1. Sr3Ir4Sn4(211) slab (I-43m), top layer Sr (out of SrIrSn), then Sn and, on the other side, top layer IrSn (out of SrIrSn), then 2 Ir: r2SCAN meta-GGA surface energy γ̄ (mean of top and bottom surfaces) 1.10 J m-2, mean tensile surface stress averaged over in-plane directions 1.3 N/m
2. kravtsovite (PdAg2S), (001)-oriented surface, top layer Ag2S, then Pd and, on the other side, top layer Pd, then Ag2S: r2SCAN meta-GGA surface energy γ̄ (mean of top and bottom surfaces) 0.85 J m-2, mean tensile surface stress averaged over in-plane directions 1.1 N/m
3. Sc5Te2(110) slab (Cmcm), top layer Sc, then Sc and Te and, on the other side, top layer Te, then Sc, Sc and Te: r2SCAN meta-GGA surface energy γ̄ (mean of top and bottom surfaces) 0.90 J m-2, mean tensile surface stress averaged over in-plane directions 1.8 N/m
4. CaRhIn4 (Pmma), (101) surface, ending in Ca over In and, on the other side, ending in In over Ca: r2SCAN meta-GGA surface energy γ̄ (mean of top and bottom surfaces) 0.91 J m-2, mean tensile surface stress averaged over in-plane directions 0.8 N/m
5. Sc2Cu2Zn3(20-1) slab (C2/m), top layer Sc, then Sc and, on the other side, top layer Zn, then Cu: r2SCAN meta-GGA surface energy γ̄ (mean of top and bottom surfaces) 1.48 J m-2, mean tensile surface stress averaged over in-plane directions 0.5 N/m
6. η-Cu2In (P63/mmc), (21-31) surface, ending in Cu over In and, on the other side, ending in In over Cu: r2SCAN meta-GGA surface energy γ̄ (mean of top and bottom surfaces) 0.85 J m-2, mean tensile surface stress averaged over in-plane directions 2.2 N/m
7. MgHg2Te3(010) slab (Cc), top layer Hg2Te2, then MgHgTe2 and, on the other side, top layer MgHgTe2, then MgHgTe2: r2SCAN+rVV10 surface energy γ̄ (mean of top and bottom surfaces) 0.30 J m-2, mean tensile surface stress averaged over in-plane directions 0.3 N/m
8. Sr3FeRhO7(101) slab (I4mm), top layer O, then RhO, O and Sr and, on the other side, top layer FeO, then O and Sr: r2SCAN meta-GGA surface energy γ̄ (mean of top and bottom surfaces) 1.11 J m-2, mean tensile surface stress averaged over in-plane directions 1.1 N/m
9. ZnS (P3m1), (10-10) surface, ending in Zn3S3 over Zn3S3 and, on the other side, ending in Zn2S2 over Zn3S3: r2SCAN meta-GGA surface energy γ̄ (mean of top and bottom surfaces) 0.83 J m-2, energy of occupied surface states above the valence band maximum 2.32 eV, energy of the lowest unoccupied surface state below the CBM 0.28 eV, mean tensile surface stress averaged over in-plane directions -0.1 N/m
10. Ca5InAl2(001) slab (I4/mcm), top layer In, then 2 Ca and, on the other side, top layer 2 Ca, then CaAl2: r2SCAN meta-GGA surface energy γ̄ (mean of top and bottom surfaces) 0.66 J m-2, mean tensile surface stress averaged over in-plane directions -0.4 N/m
11. K2NiF4-type Ba2RuO4 (I4/mmm), (101) surface, ending in half a plane of Ba over O: r2SCAN meta-GGA surface energy γ̄ (mean of top and bottom surfaces) 1.04 J m-2, mean tensile surface stress averaged over in-plane directions 1.0 N/m
12. Y2Ir2O7(110) slab (Fd-3m), top layer 2 O, then YIr and, on the other side, top layer YIrO3, then 2 O: r2SCAN meta-GGA surface energy γ̄ (mean of top and bottom surfaces) 1.81 J m-2, mean tensile surface stress averaged over in-plane directions 0.8 N/m
13. La3FeAl3Ge2(0001) slab (P-62m), top layer Al3Ge2, then La3Fe and, on the other side, top layer La3Fe, then Al3Ge2: r2SCAN meta-GGA surface energy γ̄ (mean of top and bottom surfaces) 1.59 J m-2, mean tensile surface stress averaged over in-plane directions 1.2 N/m
14. La2InGa(100) slab (P4/mmm), top layer 2 La, then InGa and, on the other side, top layer InGa, then 2 La: r2SCAN meta-GGA surface energy γ̄ (mean of top and bottom surfaces) 1.16 J m-2, mean tensile surface stress averaged over in-plane directions 0.8 N/m
15. NiCu2Zn (P4/mmm), (001) surface, ending in NiZn over 2 Cu and, on the other side, ending in 2 Cu over NiZn: r2SCAN meta-GGA surface energy γ̄ (mean of top and bottom surfaces) 1.81 J m-2, mean tensile surface stress averaged over in-plane directions 1.5 N/m
16. La4B2CI5(001) slab (C2/m), top layer I, then La and, on the other side, top layer I, then I: r2SCAN+rVV10 surface energy γ̄ (mean of top and bottom surfaces) 0.37 J m-2, mean tensile surface stress averaged over in-plane directions -0.1 N/m
17. La2MnPt3Si4(100) slab (P-4m2), top layer LaMnPtSi2, then LaPt2Si2 and, on the other side, top layer LaPt2Si2, then LaMnPtSi2: r2SCAN meta-GGA surface energy γ̄ (mean of top and bottom surfaces) 1.45 J m-2, mean tensile surface stress averaged over in-plane directions 2.0 N/m
18. Sr2CaAg2Al7(0001) slab (R-3m), top layer Al, then Sr and, on the other side, top layer Sr, then 3 Al: r2SCAN meta-GGA surface energy γ̄ (mean of top and bottom surfaces) 0.82 J m-2, mean tensile surface stress averaged over in-plane directions 1.8 N/m
19. IrF4(001) slab (Fdd2), top layer IrF2, then 2 F and, on the other side, top layer 2 F, then IrF2: r2SCAN meta-GGA surface energy γ̄ (mean of top and bottom surfaces) 0.29 J m-2, mean tensile surface stress averaged over in-plane directions 0.0 N/m
20. Fe2Al3Si (Fd-3m), (110) surface, ending in half a plane of Fe over 2 Al and, on the other side, ending in half a plane of Fe over Fe2Al2Si: r2SCAN meta-GGA surface energy γ̄ (mean of top and bottom surfaces) 1.74 J m-2, mean tensile surface stress averaged over in-plane directions 1.8 N/m
21. Cd4Te3Se(100) slab (Pmm2), top layer Cd2Te2, then Cd2TeSe and, on the other side, top layer Cd2TeSe, then Cd2Te2: r2SCAN+rVV10 surface energy γ̄ (mean of top and bottom surfaces) 0.38 J m-2, mean tensile surface stress averaged over in-plane directions 0.3 N/m
22. Cu2InGaSe4 (I-4), (102) surface, ending in Se over Cu2InGaSe2: r2SCAN meta-GGA surface energy γ̄ (mean of top and bottom surfaces) 0.46 J m-2, mean tensile surface stress averaged over in-plane directions 0.4 N/m
23. Mg2SiO4(10-10) slab (P-3m1), top layer O, then 2 Mg and, on the other side, top layer SiO, then 2 O: r2SCAN meta-GGA surface energy γ̄ (mean of top and bottom surfaces) 1.81 J m-2, energy of occupied surface states above the valence band maximum 0.58 eV, energy of the lowest unoccupied surface state below the CBM 1.43 eV, mean tensile surface stress averaged over in-plane directions 0.1 N/m
24. Be2Si2As3P(11-1) slab (C2), top layer BeAs, then SiAs and, on the other side, top layer BeSiAsP, then SiAs: r2SCAN meta-GGA surface energy γ̄ (mean of top and bottom surfaces) 1.05 J m-2, energy of the lowest unoccupied surface state below the CBM 0.64 eV, mean tensile surface stress averaged over in-plane directions 0.7 N/m
25. Zr3GeN(001) slab (Cmcm), top layer ZrGe, then Zr and, on the other side, top layer Zr, then N: r2SCAN meta-GGA surface energy γ̄ (mean of top and bottom surfaces) 2.18 J m-2, mean tensile surface stress averaged over in-plane directions 2.7 N/m
26. W3Mo (P2/m), (001) surface, ending in Mo over W and, on the other side, ending in W over W and W: r2SCAN meta-GGA surface energy γ̄ (mean of top and bottom surfaces) 3.48 J m-2, mean tensile surface stress averaged over in-plane directions 3.4 N/m
27. CuInSeS(110) slab (I2_12_12_1), top layer S, then CuIn and, on the other side, top layer Se, then CuIn: r2SCAN meta-GGA surface energy γ̄ (mean of top and bottom surfaces) 0.46 J m-2, mean tensile surface stress averaged over in-plane directions 0.1 N/m
28. Sc8C4N (R-3m), (10-11) surface, ending in half a plane of Sc over C2N, 4 Sc and 2 C and, on the other side, ending in half a plane of Sc over 2 C, 4 Sc and C2N: r2SCAN meta-GGA surface energy γ̄ (mean of top and bottom surfaces) 1.98 J m-2, mean tensile surface stress averaged over in-plane directions 0.5 N/m
29. C15 MgCu2(100) slab, top layer Mg, then 2 Cu and, on the other side, top layer 2 Cu, then Mg: r2SCAN meta-GGA surface energy γ̄ (mean of top and bottom surfaces) 1.47 J m-2, mean tensile surface stress averaged over in-plane directions 0.8 N/m
30. Hf2TiPd4As4 (Pm), (10-1) surface, ending in half a plane of As over Pd and, on the other side, ending in half a plane of As over Pd, Pd, As and Pd: r2SCAN meta-GGA surface energy γ̄ (mean of top and bottom surfaces) 1.17 J m-2, mean tensile surface stress averaged over in-plane directions 0.9 N/m
31. YMn7O12(110) slab (Im-3), top layer 2 O, then O: r2SCAN meta-GGA surface energy γ̄ (mean of top and bottom surfaces) 1.12 J m-2, mean tensile surface stress averaged over in-plane directions 3.6 N/m
32. Ba2EuTaO6(01-12) slab (R-3), top layer 2 O, then EuTa and, on the other side, top layer O, then 2 Ba: r2SCAN meta-GGA surface energy γ̄ (mean of top and bottom surfaces) 1.02 J m-2, mean tensile surface stress averaged over in-plane directions 1.2 N/m